Computed values

IrGa4Al [I4/mcm], ε_biax = -1.2% in the (001) plane | r2SCAN meta-GGA (remark: doubtful: the average over energy may be far from the value at the Fermi level itself, and can even change the other way) | density of electronic states g(E) within roughly 0.4 eV on either side of the Fermi level: 0.355 states/eV per atom